formula, theory, remark, result
VTc(110)/RbSmS2(10-14) junction, r2SCAN+rVV10, -, minimum interfacial distance 2.43 Å; interfacial dipole shift 2.24 eV
Ag3In/AlN(000-1) contact, r2SCAN with HSE06 band edges, this method failed its lab check, electron injection barrier 3.98 eV; hole injection barrier 1.63 eV
Ti2AlN(0001)/La2SiO5(010) junction, r2SCAN+rVV10, -, minimum interfacial distance 2.03 Å; interfacial dipole shift 2.58 eV
Ba2ZnO3(001)/tetragonal BaTiO3(100), r2SCAN+rVV10 with HSE06 band edges, -, ΔEv (Ba2ZnO3 relative to BaTiO3) -0.54 eV; ΔEc (Ba2ZnO3 relative to BaTiO3) 0.64 eV